Formula, Symmetry, Case, experiment, Theory, Remark, Calculated bandgap [eV]
Rb4ClBr3, Pm-3m, -1.2% uniaxial strain along [110], -, WC, -, 4.32
Sn2Si3C4Ge, R3m, at 1.5 GPa, -, HSEsol, -, 0.00
ordered Bi2Se0.5Te2.5, R-3m, -, -, HSE06, -, 0.70
Ba2PdLi, R3m, -, -, HSE06, -, 0.00
Lu2Si2Se7, C2/m, -, -, DD-r²SCANH, -, 1.66
MgAu2SiSSe3, Cm, -, -, HSE06, -, 1.17
Li2CsCl3, Immm, -, -, r²SCAN0, -, 7.80
AgPS3, Immm, -, -, HSE06, -, 1.97
Zn2Sn2AsBiSb2, C2, -, -, r²SCAN, -, 0.00
In3AlP3Sb, Pmm2, +3% biaxial strain in the (100) plane, -, r²SCAN, -, 0.43
Ba2GaO3Br, P4/nmm, -, -, DD-r²SCANH, -, 4.44
Fe3Pt2Pd, P4/mmm, -, -, PBEsol, -, 0.00
TaNb2Al, P4/mmm, -, -, optB88-vdW, -, 0.00
Na2TiTeO6, R3, -1.6% biaxial strain in the (0001) plane, -, HSE06, -, 4.70
Ti2Nb2SeS, Imma, -, -, vdW-DF3-opt2, -, 0.00
Sr6S5Se, C2/m, -, -, HISS+SOC, -, 3.65
CaHOF, R3m, -, -, DD-r²SCANH, -, 9.63
Te3SeO8, C2, at 8 GPa, -, HSEsol, -, 4.25
ordered Sn0.5Ge0.5, P-6m2, +0.75% uniaxial strain along [0001], -, PBEsol, -, 0.00
B3 BeTe, -, -, "band gap 2.8 eV (zinc blende, 300 K, indirect, optical reflection)", HSE06, -, 2.71
MnAg8, I4/mmm, -, -, PBEsol, not the ground state, 0.00
Al3GaP2As2, Amm2, "+1.6% uniaxial strain along [100], other dimensions held", -, HISS, -, 2.21
CaSnAs2, I-42d, -, -, HSE06, -, 1.45
KAlGeO4, I-4, on the lattice of KAlSiO4, -, HSE06, -, 6.19